Benchmark for AlB2-type CaGa2 (P6/mmm)

Lattice constant a. Calculations give 4.34 Å with DFT-PBE and 4.244 Å with DFT-r2SCAN. In the lab it is 4.323 Å (AlB2 type), 4.32 Å (C32), 4.325 Å (C32) and 4.31 Å (AlB2 type).

Lattice constant c. Calculations give 4.312 Å with DFT-PBE and 4.391 Å with DFT-r2SCAN. Experiment gives 4.323 Å (AlB2 type).